DFT results

Ru(0001) with one hcp-bound O atom per four top-layer Ru atoms (2×2 periodicity), Si atom (bonded to 4 Cl) of intact adsorbed SiCl4, coverage = 0.99/nm2
functional: r2SCAN+rVV10
remark: at best metastable, as a reacted form is lower
shortest Si-Cl bond distance: 2.01 angstrom
max. Si-Cl bond distance: 2.07 angstrom
height along the surface normal, measured from the adsorbate-free slab's topmost heavy atom: 2.8 angstrom

t-ZrO2:La (P42/nmc) with 6.25% La on the cation sublattice and 1.56% charge-compensating V_O on the O sublattice, unstressed, disorder represented by a single Zr30La2O63 quasirandom cell
functional: r²SCAN
remark: not checked against measurements
ε_∞ (mean): 5.01

a-In–Ga–Zn–O with cation ratio In:Ga:Zn = 1:3:2, In atom (bonded to 5 O at 2.09 to 2.23 Å), defect-free, melt-quenched sample 2
functional: r²SCAN
remark: such values missed their lab check, which had only other elements; a learned potential made the glass
¹¹⁵In quadrupolar coupling constant C_Q: 239 MHz
quadrupolar asymmetry: 0.29

aqueous-phase oxidation of Si(SiH3)3-SiH3 (a model cluster for silicon) by HO2⁻ at the Si-Si bond, stepwise oxidation mechanism, 3 additional explicit waters, etchant concentration 1 mol/L
functional: ωB97M-V/C-PCM//B3LYP-D4
remark: this method missed its lab check
Gibbs free energy change at 25 °C from the separated reactants to transition state 1 (Si-O bond-forming step): 31.7 kJ mol⁻¹
G_rel of the first intermediate (uncleaved bond) at 25 °C, referenced to the free reactants: 12.6 kJ mol⁻¹
free energy of the second transition state (Si–Si bond breaking) with respect to the isolated reactants at 25 °C: 24.9 kJ mol⁻¹
G_rel of Int2 (bond cleaved without replacement, T = 25 °C, isolated reactants as zero): -0.5 kJ mol⁻¹
Gibbs energy of the third transition state relative to the separated reactants (Si-O forms, O-O breaks and H transfer, 25 °C): 31.0 kJ/mol
Gibbs energy ΔG of the post-reactive complex relative to the reactants at infinite separation (25 °C): -477.7 kJ mol⁻¹

Ir(CO)* on CO-precovered Ir(111), 5.8 CO nm⁻², periodic surface cell of 1.03 square nanometres
functional: rev-vdW-DF2
q_ads (Bader): 0.02 e
change in work function due to adsorption: -0.01 eV
harmonic ν_max of the adsorbate: 1968 cm^-1

transition state in the aqueous cleavage of the Si-C bond of Si(CH2SiH3)F2-CH2SiH3 (a cluster model of SiC or SiCO) by water, 3 further explicit waters, in pure water, direct path with no adduct; at this point: Si-O forms, Si-C breaks and 4 H transfers
functional: B3LYP-D4/C-PCM
silicon–carbon separation along the bond to the leaving group: 2.192 angstrom
abs(ν_imag): 1297 cm^-1
d(Si–O) of the forming bond: 1.688 angstrom
angle of the bond being formed to the leaving-group bond: 85 deg

t-Hf0.5Zr0.5O2:Ga (P42/nmc) with 6.25% Ga on the cation sublattice and 1.56% charge-compensating V_O on the O sublattice, in-plane cell vectors of the polar phase's (111) plane scaled by 0% biaxial strain, own orientation of lowest energy, one special quasi-random Hf15Zr15Ga2O63 cell
functional: r2SCAN+rVV10
remark: this method missed its lab check; the tetragonal cell is distorted, and is tetragonal only on average
relative energy with respect to the ferroelectric Pca2_1 film: 13.7 meV per formula unit

alpha-Al2O3 in R-3c, Mn on Al's site, charge +1, 3 unpaired electrons, no free-carrier scattering, 1e20 defects/cm³, averaged over directions
functional: HSE06 (partly with r2SCAN force constants) + T-matrix and Boltzmann transport
remark: the same calculation in r2SCAN missed its lab check on dopants that give free carriers; the defect's scattering is probably a little low; leaves out scattering by the defect's spin or reorientation
LTC at 300 K with a 20 nm boundary MFP: 12.0 W m⁻¹ K⁻¹
LTC at 300 K with a 100 nm boundary MFP: 19.8 W m⁻¹ K⁻¹
LTC at 300 K with a 1000 nm boundary MFP: 29.1 W m⁻¹ K⁻¹

CH3N(C)CH2CNC(ads) on Co(0001)
functional: rev-vdW-DF2
shortest C-Co distance (adsorbate C, surface Co): 1.80 angstrom
maximum C-N bond length within the adsorbate: 1.46 angstrom
C–C bond length in the adsorbate: 1.52 angstrom

a-In–Ga–Zn–O with cation ratio In:Ga:Zn = 3:1:1, O atom (bonded to 2 In and 1 Zn at 1.91 to 2.03 Å), defect-free, melt-quenched sample 1
functional: LAK on r2SCAN geometries
remark: such values missed their lab check; a learned potential made the glass
C_Q(¹⁷O): 3.79 MHz

beta-silicon nitride, O_N-Al_Si, charge 0, on the N site with 3 Si at 1.73 Å, atom: O with 2 Si at 1.74 Å and 1 Al at 1.89 Å, part of the defect
functional: r²SCAN
O Bader charge q (ground state): -1.69 e

amorphous In-Ga-Zn oxide (In:Ga:Zn = 1:2:1), O atom (bonded to 2 Ga and 1 Zn; 3.94 Å from the defect) at an O vacancy (charge 0; the missing O was bonded to 1 Ga and 3 Zn; nearest metals Zn at 1.5 Å, Zn at 1.6 Å, Zn at 1.6 Å, Ga at 2.7 Å and In at 3.5 Å)
functional: r²SCAN
remark: such values missed their lab check; a learned potential made the glass
C_Q(¹⁷O): 5.38 MHz
quadrupolar asymmetry: 0.70

gas-phase dissociative electron attachment e⁻ + PtCp(OH) → Pt(OH) + Cp⁻
functional: B2GP-PLYP-D3(BJ)//ωB97X-D3(BJ)
remark: not checked against measurements
thermochemical onset at 0 K: 1.90 eV

SiO2 on pseudomorphic Si0.75Ge0.25(001) with the in-plane lattice constant of Si, Si dangling bond (backed by two Si and one Ge, a centre of the Pb family) near the interface, 0.9 Å into the Si0.75Ge0.25 from interface 1, total charge 0, reaction: Si• + NH3 → Si-NH2 + H
functional: r²SCAN
remark: one path at one site in one model; the bonds that change differ from those named; the released atom ends up bonded, not free; may include a change elsewhere in the stack; the products have a lower arrangement; only H's modes are counted; not checked against measurements
zero-point energy of the transition state minus that of the reactant state, with hydrogen: -0.214 eV
ZPE correction to the forward barrier (D): -0.151 eV
ΔZPE of the reverse barrier with hydrogen: -0.084 eV
ZPE correction to the reverse activation energy (D): -0.060 eV
zero-point energy contribution to ΔE of reaction, with hydrogen: -0.130 eV
change in reaction energy due to zero-point energy, deuterated: -0.092 eV

gas-phase dissociative ionization e⁻ + SnMe3F → SnMe2F + CH3⁺ + 2 e⁻
functional: ωB97M-V//ωB97X-D3(BJ)
remark: not checked against measurements
thermochemical onset at 0 K: 12.71 eV

amorphous In-Ga-Zn oxide (In:Ga:Zn = 10:1:1), 10 non-hydroxyl O atoms (those within 4 Å of the defect) at interstitial H (charge -1; as a hydroxyl; nearest metals In at 2.4 Å, In at 2.5 Å, In at 2.6 Å, In at 2.9 Å and In at 3.1 Å)
functional: r²SCAN
remark: not checked against measurements; a learned potential made the glass; it may ionize in a larger cell; metals trap two of the electrons, and in HSE06 such forms are almost never as stable as charge +1; without the cell's charged background, about 0.2 eV higher per unit of positive charge
mean initial-state ΔE_B(O 1s) relative to the same atoms with no defect: -0.10 eV

a free-standing (100) film of 6 cation layers cut from polar orthorhombic (Pca21) HfO2, polar axis c, 1×2 cell, bare, doped with 2 Y for Hf and 1 O vacancy per 51 Å² cell, dopants in the outermost cation layer
functional: r2SCAN+rVV10
remark: not checked against measurements; the doped film is only metastable
ΔE_sol (host + bixbyite Y2O3 → doped host + monoclinic HfO2): 0.081 eV per Y
doping-induced shift of the dopant-side vacuum level relative to the far-side vacuum level: -1.19 eV

reaction Ti(N(CH3)2)3(Cp)* + H* → Ti(N(CH3)2)2(Cp)* + HN(CH3)2* on Al-terminated Al3Ti(110)
functional: harmonic transition-state theory on optB88-vdW//rev-vdW-DF2
remark: the same calculation in rev-vdW-DF2 missed its lab check on barriers; a lower path, on which other bonds change too, may exist; only an estimate, as no saddle converged
log10 of the forward rate constant in s⁻¹ at 200 °C, per site at unit coverages: -2.5
log10 of the forward rate constant in s⁻¹ at 300 °C, per site at unit coverages: 0.2
log10 of the forward rate constant in s⁻¹ at 400 °C, per site at unit coverages: 2.1
300 °C reverse rate constant per site at unit coverages, log10(k/s⁻¹): -8.7

tetragonal (P42/nmc) ZrO2 with Y on 12.5% of the cation sites and compensating vacancies on 3.12% of the O sites, with the dopants filling adjacent cation planes in turn, normal to the polar phase's a axis, supercell of Zr28Y4O62, σ_ij = 0 for all components
functional: r2SCAN+rVV10
remark: this method missed its lab check; the tetragonal cell is distorted, and is tetragonal only on average
orientationally averaged static dielectric constant, clamped cell: 38.6
smallest principal value of ε_r^S (static): 24.3
intermediate principal clamped static permittivity ε^S: 37.3
highest principal component of the static clamped-strain permittivity: 54.2

zinc blende GaN with Gd on 25% of the cation sites, stress-free, one quasi-random Ga36Gd12N48 cell
functional: HSE06 on r2SCAN+rVV10 geometries
remark: this method missed its lab check; 4f levels left out
calculated band-gap energy (counting any defect levels): 2.82 eV

amorphous Ga-Zn mixed oxide with a molar Ga-to-Zn ratio of 1:5, O atom (bonded to 3 Zn; to 4 Zn without the defect; 2.55 Å from the defect) at an O vacancy (charge +2; the missing O was bonded to 4 Zn; nearest metals Zn at 1.9 Å, Zn at 2.4 Å, Zn at 2.7 Å, Zn at 2.8 Å and Ga at 3.1 Å)
functional: LAK on r2SCAN geometries
remark: such values missed their lab check; a learned potential made the glass; includes a lasting rearrangement of the glass
C_Q(¹⁷O): 3.50 MHz

interstitial O at the asymmetric 40.5° grain boundary (5 -14 3)/(-5 -13 6) (Σ23) in bcc Mo, site ranked 27 of 86 from the most stable by a learned potential, 0.66 solute atoms per nm²
functional: r²SCAN
shortest O–Mo interatomic distance: 2.06 angstrom
q_Bader(O solute): -1.25 e
V_Voronoi(O solute): 11.2 Å3

N–Au pair (neutral atoms, isolated), positive sign corresponds to δ+ on Au, lowest electronic state obtained
functional: scalar-relativistic r2SCAN
dipole moment μ at an interatomic distance of 1.8 Å: 2.18 D

He–As pair (neutral atoms, isolated), lowest-energy electronic solution found, vs. two non-interacting atoms
functional: scalar-relativistic r2SCAN
remark: not checked against measurements
E_int at R = 1.3 Å: 4.455 eV
E_int at R = 1.4 Å: 3.456 eV
E_int at R = 1.5 Å: 2.843 eV
E_int at R = 1.6 Å: 2.466 eV
E_int at R = 1.8 Å: 1.759 eV
E_int at R = 2 Å: 0.995 eV